Calculated properties

Formula  Symmetry  Functional  Result
ScAg4  I4/m  r²SCAN  imaginary part of the dielectric constant due to interband transitions at 3 eV 13; imaginary part of the dielectric constant due to interband transitions at 5 eV 5.6
CuTe₃  #166  r2SCAN+rVV10  imaginary part of the dielectric constant due to interband transitions at 3 eV 2.9; imaginary part of the dielectric constant due to interband transitions at 5 eV 3.5
MgTi₅N₆  #12  r²SCAN  imaginary part of the dielectric constant due to interband transitions at 0.5 eV 31; imaginary part of the dielectric constant due to interband transitions at 0.75 eV 51; imaginary part of the dielectric constant due to interband transitions at 1 eV 29; imaginary part of the dielectric constant due to interband transitions at 1.25 eV 11; imaginary part of the dielectric constant due to interband transitions at 1.5 eV 5.2; imaginary part of the dielectric constant due to interband transitions at 2 eV 2.2
YMgPt₆  #123  r²SCAN  imaginary part of the dielectric constant due to interband transitions at 3 eV 14; imaginary part of the dielectric constant due to interband transitions at 5 eV 8.3
AgZn4Al7  P-3m1  r²SCAN  imaginary part of the dielectric constant due to interband transitions at 3 eV 9.7; imaginary part of the dielectric constant due to interband transitions at 5 eV 2.0
ZrTaNb  Imma  r²SCAN  imaginary part of the dielectric constant due to interband transitions at 3 eV 20; imaginary part of the dielectric constant due to interband transitions at 5 eV 11
LaCu6P2  P4/mmm  r²SCAN  imaginary part of the dielectric constant due to interband transitions at 0.5 eV 26; imaginary part of the dielectric constant due to interband transitions at 0.75 eV 29; imaginary part of the dielectric constant due to interband transitions at 1 eV 26; imaginary part of the dielectric constant due to interband transitions at 1.25 eV 17; imaginary part of the dielectric constant due to interband transitions at 1.5 eV 18; imaginary part of the dielectric constant due to interband transitions at 2 eV 14
Mg₃Ni₂Rh  #164  r²SCAN  imaginary part of the dielectric constant due to interband transitions at 3 eV 8.0; imaginary part of the dielectric constant due to interband transitions at 5 eV 4.0
Ti2Pd3Cu  P4mm  r²SCAN  imaginary part of the dielectric constant due to interband transitions at 3 eV 23; imaginary part of the dielectric constant due to interband transitions at 5 eV 8.8
YRh₂Si₂  #129  r²SCAN  imaginary part of the dielectric constant due to interband transitions at 0.5 eV 59; imaginary part of the dielectric constant due to interband transitions at 0.75 eV 53; imaginary part of the dielectric constant due to interband transitions at 1 eV 39; imaginary part of the dielectric constant due to interband transitions at 1.25 eV 25; imaginary part of the dielectric constant due to interband transitions at 1.5 eV 18; imaginary part of the dielectric constant due to interband transitions at 2 eV 13
TiNi₂Cu₂  #71  r²SCAN  imaginary part of the dielectric constant due to interband transitions at 0.5 eV 55; imaginary part of the dielectric constant due to interband transitions at 0.75 eV 39; imaginary part of the dielectric constant due to interband transitions at 1 eV 32; imaginary part of the dielectric constant due to interband transitions at 1.25 eV 25; imaginary part of the dielectric constant due to interband transitions at 1.5 eV 25; imaginary part of the dielectric constant due to interband transitions at 2 eV 25
Sr₃In₉Sn₂  #71  r²SCAN  imaginary part of the dielectric constant due to interband transitions at 3 eV 13; imaginary part of the dielectric constant due to interband transitions at 5 eV 3.3